- a-La2O3-Al2O3-TeO2 (molar ratio 43.3:6:50.7): DFT-r2SCAN (remark: a learned potential made the glass) static dielectric constant 18.9
- a-H0.5Si0.5 (mass density 2.073 g cm⁻³): DFT-r2SCAN (remark: a learned potential made the glass) static dielectric constant 11.6
- amorphous Al81Hf19 oxynitride with 9% N: DFT-r2SCAN (remark: a learned potential made the glass) static dielectric constant 10.8
- a-Ge46Te24As17Se13: DFT-r2SCAN (remark: a learned potential made the glass) static dielectric constant 22.2
- a-Al2O3-HfO2-Ta2O5 (molar ratio 28.4:50.7:20.9): DFT-r2SCAN (remark: a learned potential made the glass) static dielectric constant 14.7
- a-Se43Te29Ge22Ag6: DFT-r2SCAN (remark: a learned potential made the glass) static dielectric constant 15.9
- amorphous Al40Hf34La26 oxide: DFT-r2SCAN (remark: a learned potential made the glass) static dielectric constant 16.6
- a-SnO2-Ga2O3-ZnO (molar ratio 65.9:15.6:18.5): DFT-r2SCAN (remark: a learned potential made the glass) static dielectric constant 13.5